ordered In<sub>0.25</sub>Ga<sub>0.75</sub>Sb<sub>0.75</sub>As<sub>0.25</sub> (Cm, #8)
functional: PBEsol
volume: 28.5 Å³ per atom

Cs<sub>5</sub>AuCl<sub>4</sub> (cesium gold chloride) (I4/mmm, #139), lattice parameters set to Cs<sub>5</sub>AuBr<sub>4</sub> values
functional: HSE06
calculated band gap: 3.28 eV